Computed values

GFN1-xTB (tight binding) run on Al₅GaPAs₅ (P3m1) finished: volume per atom = 22 Å³/atom
PET-OMAD-S (machine-learned potential) run on Mg₄SrRb (F-43m) (remark: without LO-TO splitting) finished: highest optical phonon frequency at Γ = 210 cm⁻¹